Computed values

Crystal  Symmetry  Theory  Vibrational free energy (50 K) [meV/atom]  Vibrational free energy (100 K) [meV/atom]  Vibrational free energy (200 K) [meV/atom]  Vibrational free energy (298 K) [meV/atom]  Vibrational free energy (600 K) [meV/atom]  Vibrational free energy (1000 K) [meV/atom]
BaSrF$_{2}$ (barium strontium fluoride)  R-3m  DFT-r2SCAN  27  21  -1  -35  -181  -435
sodium tetrafluoroaurate  I4/mcm  DFT-r2SCAN  47  44  29  4  -110  -320
La3FeGaS7  P63  DFT-r2SCAN  34  30  12  -17  -147  -379
AgAlP2S6  C2  r2SCAN+rVV10  49  46  31  8  -104  -309
Bi$_{3}$F$_{6}$N  Pbcm  DFT-r2SCAN  39  35  17  -11  -138  -364
L12 GeMn$_{3}$  Pm-3m  DFT-r2SCAN  34  31  16  -10  -134  -356
NaScCl$_{4}$ (sodium scandium chloride)  Pbcn  r2SCAN+rVV10  31  27  7  -23  -160  -400
K$_{4}$CdBr$_{6}$ (potassium cadmium bromide)  R-3c  r2SCAN+rVV10  16  8  -23  -67  -244  -539